Calculated properties

AlLi2KH6 (space group No. 139) by DFT (r2SCAN) → formation energy -0.24 eV/atom
Pa4CoHo2O14 (space group No. 5) by r2SCAN+U (remark: 4f moments left out) → net magnetic moment 0.00 μB/atom